First-principles data

Calculations on NaCl-type BaTe with r2SCAN+rVV10 yield a bulk elastic modulus of 32 GPa. Measurements on it find a bulk modulus of 30.5 GPa (rock-salt).

Calculations on ZnSc4N3 (P63/mmc) with r²SCAN yield a bulk elastic modulus of 138 GPa.